Computed values

Cu2CoGaSe4 (I-42m) was studied in hybrid DFT (HSE06), where its net magnetization equals 0.25 μ_B/atom. cubic PuSn intermetallic (No. 225) was studied in DFT (LDA) (remark: not the ground state), where its net magnetization equals 2.61 μ_B/atom. Within DFT-PBEsol, ZrRuCo4 (F-43m) (+2% biaxial strain in the (001) plane) is found to have a net magnetization of 1.07 μ_B/atom. Within HISS, cubic ZrIrCo4 intermetallic (No. 216) (+1% uniaxial strain along [001]) is found to have a net magnetization of 1.49 μ_B/atom.